Task: estimate the DFT-r2SCAN result for trigonal Zr2AgB3 [P-3m1].
Answer: shear modulus 109 GPa and modulus of elasticity 268 GPa

Task: estimate the PBEsol+DMFT at 600 K with a fixed double counting, paramagnetic result for monoclinic CrFe2P3 [P21/c] (double counting: fixed, bands: pbesol, kelvin: 600).
Answer: DMFT spectral gap in the paramagnetic state 0.0 eV, maximum single-axis long-lived local moment of the paramagnetic phase from DMFT 1.30 μ_B and largest DMFT instantaneous local moment m_inst along the spin quantisation axis 2.24 μ_B